Calculated properties

[r²SCAN] Ba3In2As4 in C2/m: mean atomic volume = 31.7 A^3/atom
[vdW-DF2] monoclinic PbCl2 in P21/m, +1% equibiaxial strain in (100): elastic strain energy = 0.585 meV atom⁻¹, average in-plane stress (tensile positive) = 0.275 GPa
[BLYP] TiTaCu2 in P2/m: mean atomic volume = 15.5 A^3/atom
[HSE] cubic TiRhCuGa in F-43m, +2.4% equibiaxial strain in (111): density of electronic states g(E) within roughly 0.2 eV on either side of the Fermi level = 0.621 states/eV per atom, Fermi velocity averaged over the Fermi surface = 3.786 10⁵ m/s, elastic strain energy = 14.01 meV atom⁻¹, average in-plane stress (tensile positive) = 6.782 GPa
[MS1] monoclinic W2TiS5Te in Cm (remark: doubtful: the gap is so narrow that the bands may be inverted): electron effective mass m* = 1.36 m_0
[MACE-MPA-0+D3(BJ) (machine-learned potential)] monoclinic Zr2TiS3H3I3 in Cm: mean atomic volume = 19.1 A^3/atom
[r²SCAN] PoGa2S4 in I4/m: calculated VBM–CBM gap = 2.01 eV
[r²SCAN] rhombohedral Hg2Cu3S5 in R3m: mean atomic volume = 20.2 A^3/atom
[HSE] WMoRh2 in Pmmm: calculated VBM–CBM gap = 0.00 eV
[LDA] rhombohedral RuAlCl6 in R-3m, [0001] axis strained uniaxially by +2% (remark: not the ground state): largest on-site spin moment = 0.726 μB
[r²SCAN] tetragonal MgAg2GeS4 in I-42m: electron effective mass m* = 0.22 m_0
[DD-r²SCANH] CsPbCl3 in I4/mcm: calculated VBM–CBM gap = 4.05 eV